First-principles data

| crystal | case | method | remark | result |
|---|---|---|---|---|
| CoSi2 | A step (close-packed, with a square microfacet) on the (111) surface, fluorite structure, unreconstructed, terrace ending in a whole Si-Co-Si layer, one layer high, from the vicinal (223) surface with terraces 15.2 Å wide, second lowest-energy edge termination in PBEsol at midway chemical potentials, whose least coordinated atom is Si with 5 neighbours, stoichiometric, mean over the Si atoms with 6 neighbours within 2.76 Å | DFT (PBEsol) | - | outward displacement from the bulk site (normal to the vicinal surface) -0.16 Å; mean change in its bond lengths from the bulk -2.2 % |
| amorphous In-Ga-Zn oxide (In:Ga:Zn = 4:1:1) | In atom (neighbours O at 2.05, 2.06, 2.13, 2.24 and 2.55 Å; nearest metal In at 3.40 Å; 2.56 Å from the defect) at interstitial H (charge 0; as H on metal; nearest metals In at 2.2 Å, In at 2.6 Å, Ga at 2.6 Å, In at 2.7 Å and In at 3.0 Å) | DFT (r2SCAN) | a learned potential made the glass; the structure isn't a minimum in HSE06; this form is never the stable one in HSE06 | net s spin on the atom (in its PAW sphere) -0.003 electrons; net p spin on the atom (in its PAW sphere) -0.002 electrons; net d spin on the atom (in its PAW sphere) 0.002 electrons |
| initially bare (110) surface of rutile TiO2 after exchanging 7.8 oxygen atoms per square nanometer for 2 chlorine atoms apiece | reaction O(surface) + Cl2(g) → 2 Cl(surface) + 1/2 O2(g), 1.15 nm² cell | r2SCAN+rVV10 | not checked against measurements; a rebuilt layer, which a real surface needn't reach; sensitive to the slab's thickness | mean reaction energy (from zero up to this coverage) 0.31 eV |
| decomposition of NH3* to NH2* + H* over Rh(111) in the presence of coadsorbed cyclopentadienyl (Cp) at 1.3 nm⁻² | 1.57 nm² cell | RPBE//rev-vdW-DF2 | the clean surface's cell may differ in width | energy of the transition state less that on the clean surface, both relative to the gas 0.08 eV |
| hydroxylated alpha-phase Al2O3 (0001) with 15.3 × 10¹⁴ bridging OH groups per cm² | C atom (in a molecule with no bond to the surface; bonded to H and 2 O) of intact adsorbed HCOOH, coverage 0.73 per nm² | PBEsol ΔSCF on r2SCAN+rVV10 geometries | not checked against measurements; less sure, as electrons probably drifted into a level that the hole pulls down | core-level C 1s binding-energy shift (relative to C bonded to H and 2 O in gaseous HCOOH) -2.15 eV |
| the gas-phase dissociation Sc(OH)3 → Sc(OH)2 + OH | - | B2GP-PLYP-D3(BJ)//ωB97X-D3(BJ) | not checked against measurements | bond dissociation energy at 0 K 5.45 eV |
| underdense amorphous InGaZnO4 of density 5.53 g/cm³ | O atom (bonded to 3 In and 1 Ga; 2.69 Å from the defect) at interstitial H (charge -1; as H on metal; nearest metals Zn at 1.6 Å, Ga at 2.0 Å, Zn at 3.0 Å, Zn at 3.1 Å and In at 3.2 Å) | DFT (r2SCAN) | such values missed their lab check; a learned potential made the glass; usually not the lowest form at this charge | quadrupole coupling C_Q of ¹⁷O -2.99 MHz; field-gradient asymmetry η 0.18 |
| Ca/Ti co-substituted wurtzite AlN with cation-site fractions of 25% Ca and 25% Ti | stress-free, one quasi-random Al24Ca12Ti12N48 cell | DFT (r2SCAN) | - | longitudinal sound speed along c at open circuit 8.17 km/s |
| the gas-phase reaction Nb(NMe2)5 + NH3 → Nb(NH2)(NMe2)4 + HNMe2 | - | transition-state theory on r2SCAN-D4//PBE0-D3(BJ) | not checked against measurements; the barrier from the reactants' complex may be much higher | log10 of the rate per molecule in s⁻¹ under 100 Pa of the co-reactant (200 °C) -1.3; log10 of the rate per molecule in s⁻¹ under 100 Pa of the co-reactant (300 °C) -0.8; log10 of the rate per molecule in s⁻¹ under 100 Pa of the co-reactant (400 °C) -0.4 |
| rhombohedral HfO2 (111) slab model (space group R3, No. 146, 3 cation layers, no substrate) | indexed on a 5.1 × 5.1 × 5.1 Å cell, bare, faces named by its polarization as cut | HSE06 on r2SCAN+rVV10 geometries | not checked against measurements; the film left that phase as it relaxed, and what it became depends on the search; the k-mesh can miss a band edge | ionisation energy (polarization's positive face) 7.90 eV; ionisation energy (polarization's negative face) 7.90 eV; electron affinity (polarization's positive face) 1.94 eV; electron affinity (polarization's negative face) 1.94 eV; calculated band gap (counting any surface states) 5.96 eV |
| isolated neutral B–Sn atom pair | lowest electronic state found, the interaction energy over the bare nuclei's repulsion | scalar-relativistic r2SCAN | not checked against measurements | screening function (0.9 Å apart) 0.0180; screening function (1 Å apart) 0.0129; screening function (1.1 Å apart) 0.00932; screening function (1.2 Å apart) 0.00658; screening function (1.3 Å apart) 0.00447; screening function (1.4 Å apart) 0.00282 |
| Pt-substituted IrSi(011) (Si-terminated, one Si → Pt, site depth 2.7 Å) | axes b < a < c | rev-vdW-DF2 | this method missed its lab check on pure metals | substitution energy (Pt taken from solid Pt, Si returned to solid Si) 3.12 eV |